rev-vdW-DF2 run on single hydrogen adatom on a bare RuO₂(110) surface finished: shortest interatomic distance to O at the equilibrium adsorption site (lowest in energy) = 0.97 Å, Δz from the clean surface's topmost atom, at the most stable binding site = 0.98 Å, QTAIM (Bader) charge at the minimum-energy site = 0.55 e, Hirshfeld spin moment (absolute value) of the adsorbed atom at its global-minimum adsorption site = 0.00 μ_B
r2SCAN+rVV10 run on isolated Al adatom on clean m-ZrO₂(1̄11) finished: minimum adatom–O distance at the TS of the lowest-barrier hop = 2.04 Å, transition-state height above the clean surface's topmost atom, for the lowest-barrier hop = 0.85 Å, Bader charge at the transition state of the lowest-barrier hop = 0.55 e, magnitude of the Hirshfeld atomic spin population N↑ − N↓ of the adatom at the easiest hop's saddle point = 0.29 μ_B
r2SCAN+rVV10 run on single manganese adatom on the (111) surface of TiN with a full monolayer of oxygen where the next nitrogen layer would be (remark: an idealized termination) finished: shortest interatomic distance to O at the equilibrium adsorption site (lowest in energy) = 2.01 Å, Δz from the clean surface's topmost atom, at the most stable binding site = 1.26 Å, QTAIM (Bader) charge at the minimum-energy site = 1.36 e, Hirshfeld spin moment (absolute value) of the adsorbed atom at its global-minimum adsorption site = 4.61 μ_B
r2SCAN+rVV10 run on individual V atom on an uncovered MgO(100) substrate (remark: functionals disagree on its spin) finished: shortest interatomic distance to O at the equilibrium adsorption site (lowest in energy) = 1.99 Å, Δz from the clean surface's topmost atom, at the most stable binding site = 2.16 Å, QTAIM (Bader) charge at the minimum-energy site = 0.03 e, Hirshfeld spin moment (absolute value) of the adsorbed atom at its global-minimum adsorption site = 2.90 μ_B